Calculated properties

Compound, Space group, System, Method, Remark, Result
heterostructure of Al2O3 on 4H-SiC with (0001) substrate orientation, -, "O atom (bonded to 1 H at 0.97 Å, 1 Si at 1.73 Å and 1 Al at 1.93 Å; bonded to the added H; 0.8 Å into the amorphous Al2O3 from the interface at the Si face (0001) of 4H-SiC) at interstitial H (charge +1; 1.2 Å into the amorphous Al2O3 from the interface at the Si face (0001) of 4H-SiC) in a stack", HSE06 ΔSCF, atoms' shifts narrowly missed their lab check; one small model of the interface, XPS binding-energy shift of O 1s from the same atom's defect-free value 3.74 eV
alpha-quartz SiO2, P3221, "Mg on Si's site next to S on O's site, charge -1, spin 1/2, about C1 symmetry, nucleus: O with 2 Si at 1.61 to 1.62 Å, 3.17 Å from the atom with the most spin", PBEsol on HSE06 geometries, -, ¹⁷O hyperfine coupling (Axx + Ayy + Azz)/3 -10.9 MHz; anisotropic part b of the ¹⁷O hyperfine interaction (A∥ = a_iso + 2b) -2.96 MHz; ¹⁷O quadrupolar coupling constant CQ -5.22 MHz; N↑ − N↓ in the atom's Voronoi cell 0.026 electrons
Rh, Fm-3m, "in compression along [110], other stresses relaxed", r²SCAN, not checked against measurements; approximate; only a few wavevectors were tested, "ideal strength (true stress, limited by phonon instability) 75.9 GPa; engineering compression strain at which the crystal first becomes unstable 10.8 %"
exit-channel complex of the gas-phase MoO2F2 + SiH(CH3)3 → MoH(O)2F + SiF(CH3)3 ligand exchange, -, multiplicity = 1, ωB97M-V//ωB97X-D3(BJ), not checked against measurements, ΔH(298 K) relative to separated reactants -72.1 kJ mol⁻¹
gaseous SiCl3(acac), -, name: (acetylacetonato)trichlorosilane, binary-encounter-Bethe (BEB) theory on Hartree-Fock orbitals with an ωB97M-V threshold, this method missed its lab check, peak total electron-impact ionisation cross-section 24.5 Å²
a Si vacancy near the interface of SiO2 on Si0.5Ge0.5(001) strained to Si, -, "4.9 Å into the Si0.5Ge0.5 from interface 1, at a site bonded to 2 Ge + 2 Si", HISS, one site in one model; one charge is only metastable; a nearby site is lower; a lower state of another sort isn't counted; a broken-symmetry spin state; the same calculation in HSE06 missed its lab check, thermodynamic charge-state transition energy (+1/0) from the valence band top of Si0.5Ge0.5 -0.26 eV
Ge3N4, P63/m, "structure type β-Si3N4, tensile axis ∥ [10-10], other σij = 0", RPBE, -, σ_true at 1% tensile strain 2.07 GPa; σ_true at 2.5% tensile strain 5.18 GPa; σ_true at 5% tensile strain 10.5 GPa; σ_true at 7.5% tensile strain 15.7 GPa; σ_true at 10% tensile strain 20.8 GPa; σ_true at 12.5% tensile strain 25.4 GPa
"initially bare GaAs(110), after adsorbing 2.2 O per nm²", -, "reaction O(g) → O(surface), 1.35 nm² cell", RPBE//r2SCAN+rVV10, "r2SCAN+rVV10 missed its lab check on metals; a rebuilt layer, which a real surface needn't reach", "cumulative average reaction energy up to this coverage, starting from zero -5.09 eV"
"near-interface V_O at Si(001)/SiO2, interface model 3", -, "5.7 Å into the amorphous SiO2 from interface 1, total charge +1, reaction: Si-H-Si → Si-Si + H on a nearby anion", r²SCAN, one path at one site in one model; only H's modes are counted; not checked against measurements, "change in forward barrier height due to zero-point energy, for hydrogen -0.051 eV; ZPE correction to Ea,fwd with D in place of H -0.036 eV; ZPE correction to the reverse activation energy (H) -0.142 eV; ΔE_ZPE,rev (D) -0.101 eV; zero-point vibrational energy (ZPVE) correction to the energy of reaction, with H 0.091 eV; ZPE correction to ΔE_rxn with D in place of H 0.065 eV"
hydroxylated (0001) slab of hexagonal La2O3 (OH coverage: 10.0 nm⁻²), -, "Cl atom (in AlClHO; bonded to Al; accepting an H bond from O) of the adsorbed product of the step O-AlCl2* + H2O → O-AlCl(OH)* + HCl (earlier: AlCl3 monomer binds at O-H and loses Cl as HCl), adsorbate coverage of 0.83 per nm²", r2SCAN ΔSCF on r2SCAN+rVV10 geometries, "not checked against measurements; one of several forms of this termination; the surface is metastable, as it has a lower form; the product may have lower forms; a little less sure, as it converged slowly", Cl 2p3/2 core-level shift (CLS) from the line of Cl bound to Al in gas-phase AlCl3 -3.43 eV; final-state relaxation contribution to the Cl 2p3/2 chemical shift from chlorine bonded to aluminum in the free AlCl3 molecule -1.14 eV
C-type Sc2O3, -, "nitrogen replacing oxygen complexed with nitrogen replacing oxygen (N_O–N_O), charge +3, C1 symmetry, local vibrational mode: the only one, mainly a stretch of N-N", RPBE at r2SCAN's lattice, "its lab check passed, but had no case like this", ν_harm 1834 cm^-1
(001)-oriented ferroelectric PbZr0.5Ti0.5O3 film (P4mm) sandwiched between short-circuited nickel-terminated NiAl(001) electrodes, -, "16 cation planes thick, ending in (Zr,Ti)O2 below and PbO above, ordered alloy, CsCl-type NiAl strained to fit the film, abrupt single-domain model, polarized toward the top interface, at the interface that the polarization points toward", r2SCAN+rVV10, not checked against measurements, "interfacial O–Ni contact density (O in the film, Ni in the electrode) 3.1 per nm²; shortest O(film)–Ni(electrode) distance 2.17 Å; average O(film)–Ni(electrode) bond length 2.17 Å; interfacial Pb–Ni contact density (Pb in the film, Ni in the electrode) 18.9 per nm²; shortest Pb(film)–Ni(electrode) distance 2.46 Å; average Pb(film)–Ni(electrode) bond length 2.95 Å"
a-InGaZnO (In:Ga:Zn = 2:1:3), -, "13 O atoms (those within 4 Å of the defect) at an O vacancy (charge +2; the missing O was bonded to 2 In and 2 Zn; nearest metals In at 2.4 Å, In at 2.4 Å, Zn at 2.6 Å, Zn at 3.4 Å and Zn at 3.5 Å)", r²SCAN, "not checked against measurements; a learned potential made the glass; without the cell's charged background, about 0.2 eV higher per unit of positive charge", average defect-induced change in the initial-state O 1s binding energy of the same atoms 0.22 eV
gallium nitride (GaN), -, "gallium vacancy complexed with indium replacing gallium (V_Ga–In_Ga), charge -1, spin 1, about Cs symmetry, nucleus: In with 4 N at 2.04 to 2.19 Å, part of the defect, 4.57 Å from the atom with the most spin", PBEsol on HSE06 geometries, -, ¹¹⁵In nuclear quadrupole coupling constant -211 MHz; N↑ − N↓ in the atom's Voronoi cell 0.004 electrons
interstitial F near the a-HfO2/a-In3GaZn2O8 interface, -, "0.6 Å from interface 2 in a-HfO2, bonded to 1 Hf for q = +1 and to 2 Hf for q = -1", HSE06, one site in one model; shallow levels aren't counted; includes a wider rearrangement of the stack, equilibrium trap charge state with EF at Ev of a-In3GaZn2O8 1 e; defect charge state with the Fermi level at the conduction band edge of amorphous In3GaZn2O8 -1 e
clean α-Al2O3(1-102) slab, -, "surface Al atom (bonded to 5 O, and to O of the adsorbate; 0.2 Å below the adsorbate-free surface's top heavy atom) beside intact adsorbed EtOH, adsorbate coverage of 0.82 per nm²", PBEsol ΔSCF on r2SCAN+rVV10 geometries, -, Al 2p3/2 BE shift from the substrate signal 0.13 eV
SiH3N(CH3)2* → SiH2N(CH3)2* + H* on Si-terminated tetragonal MoSi2(112) with 16.9 preadsorbed Si atoms/nm², -, slab cell with a surface area of 1.24 nm², RPBE//rev-vdW-DF2, the surface itself rearranges; the layer has a lower arrangement that the search missed; the layer rearranges into a lower form than its reference, activation energy from the adsorbed reactant 1.17 eV
amorphous TiSi2O6, -, "reaction Si-O + NH3 → Si-NH2 + H-O of one molecule with one Si-O bond, at one 1.66 Å bond picked for a low transition state, with the attacked Si bonded to 4 O, and the leaving O to 1 Si and 1 Ti at an angle of 142° to the bond", rev-vdW-DF2 on r2SCAN+rVV10 geometries, the same calculation in r2SCAN+rVV10 missed its lab check on reaction energies; a learned potential made the glass; other bonds change too; the search is unsure in glasses with a metal; counted from a lower form of the glass, "ΔrE relative to the infinitely separated molecule and glass, negative if exoergic -0.11 eV"
the aqueous half-reaction [WO2F2(OH)2]²⁻ + H⁺ + e⁻ ⇌ [WOF2(OH)3]²⁻, -, -, PBE0-D3(BJ)/SMD//B3LYP-D4 with no outer waters, the same calculation in ωB97M-V/SMD missed its lab check; the method's mean absolute error on like measurements is 0.38 V, standard reduction potential E° versus the standard hydrogen electrode -0.61 V
"Ge(100)-p(2×2) (clean, buckled dimers)", -, "band of the skeletal bend at N bonded to two C, Ge and Hf (mixed with the skeletal bend at Ge bonded to three Ge and N; skeletal bend at CH2 bonded to C and N; the 3rd highest in wavenumber of 3 such; one mode per cell) at the reacting site after the step Hf(NEtMe)4 → Hf(NEtMe)3* + NEtMe*, 1.3 nm² per periodic cell", PBEsol, "not checked against measurements; another conformer than in r2SCAN+rVV10; the product may have lower forms; rough, from few k-points", IR band intensity per simulation cell (sum over both field directions parallel to the surface) 28 km/mol
a-InGaZnO (In:Ga:Zn = 3:2:1), -, "In atom (bonded to 5 O; 3.85 Å from the defect) at an O vacancy (charge 0; the missing O was bonded to 2 In, 1 Ga and 1 Zn; nearest metals Ga at 1.5 Å, In at 2.1 Å, In at 2.6 Å, Zn at 2.9 Å and Zn at 3.0 Å)", r²SCAN, "such values missed their lab check, which had only other elements; a learned potential made the glass", ¹¹⁵In quadrupolar coupling constant C_Q 189 MHz; electric-field-gradient (EFG) asymmetry η 0.70
a bilayer of WSSe (Se-W-S from the bottom) on WSSe (S-W-Se from the bottom) in AbA BcB stacking, -, "at +4% biaxial strain, sites lettered from the bottom, anions in capitals", rev-vdW-DF2, not checked against measurements, theoretical band gap Eg 0.8 eV
"Si2H6* → SiH3SiH2* + H* on F-precovered, Si-terminated Mo3Si(110) (17.7 F/nm²)", -, slab cell with a surface area of 1.35 nm², harmonic transition-state theory on r2SCAN+rVV10//rev-vdW-DF2, "the same calculation in rev-vdW-DF2 missed its lab check on clean surfaces' barriers; the surface itself rearranges; the layer rearranges into a higher form than its reference, and a lower one may exist; an adsorbed state may be short-lived", "log10 of the reverse rate constant in s⁻¹ at 300 °C, per site at unit coverages 5.1"
CoSi2, Fm-3m, "dissolved In, rich limits set by the pure elements or spontaneous vacancies, ignoring other compounds", optB86b-vdW on r2SCAN geometries, the same calculation in r2SCAN missed its lab check; may not be converged with the cell's size; this route is in doubt, "activation energy for Si-vacancy-mediated diffusion at equilibrium under Co-rich conditions, referenced to the most stable site 2.53 eV; Si-rich equilibrium activation enthalpy of diffusion via V_Si, with its most stable site as the zero of energy 3.20 eV"
gaseous TaCl5(OH2), -, name: aquapentachlorotantalum, binary-encounter-Bethe (BEB) theory on G0W0 levels//ωB97X-D3(BJ), not checked against measurements, total ionisation cross section σ_ion for 100 eV electrons 23.2 Å²; total ionisation cross section σ_ion for 200 eV electrons 18.0 Å²; total ionisation cross section σ_ion for 500 eV electrons 10.4 Å²; total ionisation cross section σ_ion for 1000 eV electrons 6.27 Å²
"hydroxylated anatase TiO2(001), with 4.7 terminal OH per nm²", -, "reaction O-H* + Sn(NMe2)4 → O-Sn(NMe2)3* + HNMe2 (first ligand exchange), 1.28 nm² cell", HSE06-D3(BJ)//r2SCAN+rVV10, r2SCAN+rVV10 missed its lab check on barriers; a barrierless path may exist; a higher saddle may lie on the way; other bonds change too; the saddle covers only a later part of the step, "maximum uphill energy along the full pathway through desorption, from any state to any later one 0.30 eV"
zirconium silicide (ZrSi2), Cmcm, "scandium replacing silicon (Sc_Si), lowest-energy inequivalent site, rich limits bounded by the elemental phases or spontaneous vacancy formation, competing compounds not considered", PBEsol on r2SCAN geometries, not checked against measurements, dissolution energy of Sc from bulk Sc (Zr-rich) -0.25 eV; dissolution energy of Sc from bulk Sc (Si-rich) 0.89 eV
"p(2×1)-O/Mo(110) (0.5 ML, threefold hollow)", -, "Ti atom (bonded to 4 N, and to 2 O of the surface) of intact adsorbed Ti(NMe2)4, adsorbate coverage of 0.89 per nm²", r2SCAN ΔSCF on r2SCAN+rVV10 geometries, "not checked against measurements; at best metastable, as a reacted form is lower; less sure for a transition metal in a compound", "core-level Ti 2p3/2 binding-energy shift (relative to Ti bonded to 4 N in gaseous Ti(NMe2)4, after adding the adsorbate-free surface's work function) 0.08 eV; initial-state part of the Ti 2p3/2 shift (relative to Ti bonded to 4 N in gaseous Ti(NMe2)4, after adding the adsorbate-free surface's work function) 2.83 eV; final-state (screening) part of the Ti 2p3/2 shift (relative to Ti bonded to 4 N in gaseous Ti(NMe2)4, after adding the adsorbate-free surface's work function) -2.75 eV"
the reaction ScCp3* + H* → ScCp2* + CpH* on Sc/Si-terminated ScSi(010) (axes c < a < b), -, -, rev-vdW-DF2, "this method puts whole depositions too far uphill; an adsorbate's ring lies on the surface, and has nearly left its metal", reaction energy with each species adsorbed separately -0.12 eV
"indium zinc oxide (amorphous, 2 In per 1 Zn)", -, "In atom (bonded to 5 O; to 6 O without the defect; 2.45 Å from the defect) at an O vacancy holding two H (charge +2; as one H on metal and a hydroxyl; the missing O was bonded to 4 In; nearest metals In at 1.9 Å, In at 2.0 Å, In at 2.4 Å, In at 2.6 Å and In at 3.3 Å)", r²SCAN, "such values missed their lab check, which had only other elements; a learned potential made the glass; includes a lasting rearrangement of the glass", ¹¹⁵In quadrupolar coupling constant C_Q 271 MHz; electric-field-gradient (EFG) asymmetry η 0.41
the aqueous cleavage of the Si-Ge bond of SiH2(GeH3)-GeH3 (a cluster model of SiGe) by water, -, "6 further explicit waters, in pure water, associative path", PBE0-D3(BJ)/SMD//B3LYP-D4, this method missed its lab check; the change with temperature is unreliable; ωB97M-V's barriers for Ge and SiGe are far above those from measured etch rates, base-10 logarithm of the per-bond Eyring rate (s⁻¹) in neat water at 80 °C -3.4; base-10 logarithm of the per-bond Eyring rate (s⁻¹) in neat water at 160 °C -2.1
"gallium zinc oxide (amorphous, 2 Ga per 1 Zn)", -, "O atom (bonded to 2 Ga and 1 Zn; 2.64 Å from the defect) at an O vacancy holding two H (charge 0; as two H on metals; the missing O was bonded to 3 Ga; nearest metals Ga at 1.8 Å, Ga at 2.1 Å, Ga at 2.2 Å, Zn at 3.4 Å and Ga at 3.5 Å)", r²SCAN, not checked against measurements; a learned potential made the glass; with the core hole its sign may differ, "initial-state contribution to the O 1s binding energy shift from the average over O atoms in the defect-free film 0.39 eV; O 1s binding energy shift without final-state effects, relative to the same atom in the absence of the defect 0.28 eV"